Computed values

Within r²SCAN, rhombohedral Au17Ca2 (R-3m) is found to have a states at Fermi level with spin-orbit coupling of 0.25 per eV per atom.
monoclinic C2H4LiO5P (P2_1/c) was studied in r²SCAN+rVV10, where its gap slope with pressure equals -41.5 meV/GPa, its theoretical gap slope with log volume equals 1.13 eV, its theoretical least direct gap slope with log volume equals 0.90 eV and its hydrostatic bulk modulus equals 27.2 GPa.
Within r²SCAN+rVV10, orthorhombic Bi5InCa2 (Cmmm) is found to have a volume of 29.4 Å³/atom.
Zn7Ga (I4/mmm) was studied in r²SCAN, where its width of hyperbolic range equals 0.00 eV and its mean interband ε2 from 800 to 2500 nm equals 34.